First-principles data

Q: What does LDA give for Al₃CoRh₂ (Cmmm) (remark: doubtful: it includes the strain energy of another functional's geometry)?
A: The enthalpy of formation is -0.9 eV/atom.

Task: estimate the SevenNet-l3i5 (machine-learned potential) result for TiSnO₃ (R3̄c).
Answer: enthalpy of formation -2.2 eV/atom